According to r2SCAN, the coincidence interface of Rh(111) with Ti-terminated TiN(111) (16:13 lattice match, 13.9° rotation, strains of -0.4% and -0.4% in TiN) (remark: an idealized interface) has a shortest Rh-N distance across the interface of 3.32 Å and a shortest Rh-Ti distance across the interface of 2.34 Å.